Computed values

* W3MoO12 (space group P4), -2% biaxial strain in the (001) plane: PET-OMAD-S (machine-learned potential) E(ε) − E(0) 5.463 meV per atom, average of the two in-plane principal stresses (tension taken as positive) -3.449 GPa